Simulation summary

crystal, symmetry, system, functional, remark, result
MgCd2ZnSe4, "Pm, No. 6", under 2 GPa pressure, DFT (PBEsol), doubtful, static dielectric constant 9.3
La2RuPtSi6, "Amm2, No. 38", -, r2SCAN meta-GGA, -, longitudinal speed of sound in a polycrystal 5.596 km/s; transverse speed of sound in a polycrystal 3.153 km/s; elastic Debye temperature 396.8 K
Sc2PC, "R-3m, No. 166", -, optB88-vdW, -, formation energy -0.97 eV/atom
RbCdBiI6, "P312, No. 149", under 6 GPa pressure, SCAN+rVV10, -, volume 36.5 Å³/atom
NaSr2TlCl6, "R3, No. 146", -, r2SCAN meta-GGA, -, lattice constant a 7.474 Å; lattice constant c 19.62 Å; density 3.230 g/cm³; mean distance to the nearest neighbour 2.889 Å
wolframite indium tantalate, "P2/c, No. 13", "+1% (001) biaxial strain, out-of-plane dimension fixed", HSE12s, -, "calculated smallest direct gap 5.839 eV; energy relative to the unstrained cell 3.299 meV/atom; mean in-plane stress, positive in tension 4.329 GPa"
ScInAl2N4, "P2/m, No. 10", -, PET-OMAD-S (machine-learned potential), -, lowest optical phonon at the zone centre (negative if imaginary) 150.4 cm⁻¹; mean lattice thermal conductivity at 300 K 13.20 W/(m K); mean lattice thermal conductivity at 300 K with a single isotope of each element 13.21 W/(m K)
ordered VSe0.75S1.25, "Cm, No. 8", -, vdW-DF2, -, density of states within about 0.4 eV of the Fermi level 0.662 states/eV per atom; spin polarisation near the Fermi level 37.68 %; largest spin moment on one atom 0.998 μB
WSSe, "R3m, No. 160", under 6 GPa pressure, PET-OMat-S+D3(BJ) (machine-learned potential), -, volume 17.2 Å³/atom
Pt2AgAu5, "I4/mmm, No. 139", "-3% uniaxial deformation along [110], cell otherwise fixed", DFT-LDA, -, density of states within about 0.2 eV of the Fermi level 0.428 states/eV per atom
AuNO2F6, "P2/m, No. 10", under 1 GPa pressure, r2SCAN+D3(BJ), without LO-TO splitting, highest zone-center phonon 2446 cm-1
ScTiNbAu, "P4mm, No. 99", -, DFT (PBEsol), doubtful, mean Fermi velocity 3.040 10⁵ m/s
FeCo2In2Ga2, Fmmm, -, LDA (VWN), -, largest spin moment on one atom 0.000 μB
MgSc2HfO6, "R3, No. 146", -, r2SCAN meta-GGA, doubtful, hole mass (harmonic mean over directions) 5.603 m_e
GaAlInB2N5, "Cm, No. 8", under biaxial strain of -0.8% in the (001) plane, DD-r2SCANH, -, calculated smallest direct gap 3.749 eV
Ta2MoN3, "R32, No. 155", -, HISS, -, calculated band gap 0.00 eV